At the r2SCAN level, a Pt$_\text{Si}$-N$_\text{Si}$ pair in c-silicon (charge +1, C3v symmetry, local vibrational mode: the only one, 2-fold degenerate) shows a change in harmonic vibrational frequency on ¹⁵N labelling of the ¹⁴N atom of the defect of -14.2 cm^-1.
According to r2SCAN, a P$_\text{Si}$-C$_\text{Si}$ pair in 4H-silicon carbide (4H polytype, charge +1, C1 symmetry, local vibrational mode: the 2nd highest of 7, mostly of atoms other than the defect's C and P, in a phonon gap) (remark: its lab check passed, but had no case like this) has a ¹²C→¹³C isotope shift of the harmonic frequency for the defect's C atom of -0.8 cm^-1.
At the r2SCAN level, interstitial O next to interstitial O in monoclinic HfO2 (P21/c) (charge -2, C1 symmetry, local vibrational mode: the only one, mainly a stretch of O-O) (remark: its lab check passed, but had no case like this) shows a Δω$_{harm}$ (¹⁶O → ¹⁸O at both defect O atoms) of -52.8 cm^-1.
At the r2SCAN level, a C$_\text{Si}$-B$_\text{Si}$ pair in quartz (silica) (P3$_{2}$21) (charge 0, C1 symmetry, local vibrational mode: the highest of 6, mainly a stretch of O-C) (remark: its lab check passed, but had no case like this) shows a ¹²C→¹³C isotope shift of the harmonic frequency for the defect's C atom of -44.3 cm^-1 and a Δω$_{harm}$ (¹⁶O → ¹⁸O at an O site 1.20 Å from the defect C) of -34.6 cm^-1.